Zr2GaSe4 (space group P2/m) by BLYP -> electronic DOS in a window of about ±0.4 eV centered on the Fermi energy 0.354 states/eV per atom
Hf4PtPd (space group P4/mmm) by optB88-vdW -> electronic DOS in a window of about ±0.4 eV centered on the Fermi energy 0.609 states/eV per atom
Hf5TiN6 (space group R32), neutral B interstitial (B_i), 48-atom cell by r²SCAN -> electronic DOS in a window of about ±0.4 eV centered on the Fermi energy 0.271 states/eV per atom
Nb6WC2N5 (space group P1), neutral N on the C site (N_C) (next to 6 Nb), 28-atom cell by r²SCAN -> electronic DOS in a window of about ±0.4 eV centered on the Fermi energy 0.233 states/eV per atom
CoPdAu2In (space group P3m1), neutral In on the Au site (In_Au) (11-fold site), 30-atom cell by HSE06 -> electronic DOS in a window of about ±0.4 eV centered on the Fermi energy 0.372 states/eV per atom, degree of spin polarisation around E_F -1.03 %, M_tot per cell 0.154 Bohr magnetons, largest atomic spin magnetic moment 2.159 Bohr magnetons
W7Mo5 (space group Cmmm), neutral W on the Mo site (W_Mo) (site 3 of 3), 24-atom cell by r²SCAN -> electronic DOS in a window of about ±0.4 eV centered on the Fermi energy 0.504 states/eV per atom
Li3SrNb4O12 (space group Im-3), S-for-O substitution (S_O), 1 in 24 by r²SCAN+D3(BJ)-ATM -> electronic DOS in a window of about ±0.4 eV centered on the Fermi energy 0.166 states/eV per atom
Hf3ZrC2N2 (space group C2/m), neutral Hf vacancy (V_Hf) (next to 2 C and 4 N), 32-atom cell by HSE06 -> electronic DOS in a window of about ±0.4 eV centered on the Fermi energy 0.138 states/eV per atom
SrNiAl2 (space group R-3m), Ga-for-Al substitution (Ga_Al), 1 in 16 by HISS -> electronic DOS in a window of about ±0.4 eV centered on the Fermi energy 0.530 states/eV per atom
Zr4ZnInC2 (space group P-6m2), Ga-for-Zn substitution (Ga_Zn), 1 in 4 by r²SCAN -> electronic DOS in a window of about ±0.4 eV centered on the Fermi energy 0.488 states/eV per atom
Mg2Pt3Si (space group R-3m) by rev-vdW-DF2 -> electronic DOS in a window of about ±0.4 eV centered on the Fermi energy 0.260 states/eV per atom
AgZnGaSe3 (space group Cm), neutral Se on the Ag site (Se_Ag), 36-atom cell by PBEsol -> electronic DOS in a window of about ±0.4 eV centered on the Fermi energy 0.099 states/eV per atom